DFT results

DFT-r2SCAN gives η2-AlCu (space group C2/m) (+4.5% uniaxial strain along [001]) a distance from aluminum to the furthest atom in its first coordination sphere of 3.167 angstrom and an average transverse strain of -0.955 %.
DFT-r2SCAN predicts that InAl3AsBi3 (space group Cm) (+1.2% biaxial strain in the (001) plane) has a distance from aluminum to the furthest atom in its first coordination sphere of 2.823 angstrom and an ε_⊥ (normal to the (001) plane) of -0.994 %.